Simulation summary

r²SCAN+D3(BJ)-ATM gives a neutral K vacancy in CsK2RhO2 (space group I4/mmm) (30-atom cell, from the pure elements) a formation energy of 2.19 eV. DFT-LDA gives the (100) surface plane of CaAgCuSi₂ (space group I4̄m2) (8.2 Å film) a density of states within about 0.2 eV of the Fermi level of 0.354 states/eV per atom. GGA-PBEsol gives the (100) surface of HfTiN2 (space group C2/m) (13.9 Å film) a work function of 3.50 eV. BEEF-vdW gives the point defect V_Ti⁰ (site 2 of 3) in Ti₅TaN₆ (space group C2/m) (36-atom cell, from the pure elements) (remark: doubtful: it includes the strain energy of another functional's geometry) a formation energy of 2.28 eV. r²SCAN gives the point defect P_Se (6-fold site) in Ba₃MgY₃Se₈ (space group R3̄m) (1 in 16) a density of states within about 0.4 eV of the Fermi level of 0.165 states/eV per atom. r²SCAN gives the (0001) surface plane of MgAg₃Zn₃ (space group P6₃/m) (9.0 Å film) a work function of 4.48 eV. BEEF-vdW gives the (001) surface plane of Ag₄Zn₂Ga₅ (space group C2/m) (6.3 Å film) a work function of 4.49 eV. r²SCAN+D3(BJ) predicts that a sheet of Mo2Se3Te (space group P2/m) (2 layers) has a cleavage energy of 0.45 J/m2.